First-principles data

We ran PET-OMAD-S (machine-learned potential) on BiLaRb₂Te₂S₂ in P2/m and found that its average volume per atom is 35 Å³ per atom.
We ran HSE12+SOC on Zn₂Pd₄La in I4/mmm and found that its D(E) averaged from about 0.2 eV below to about 0.2 eV above E_F is 0.297 states/eV per atom.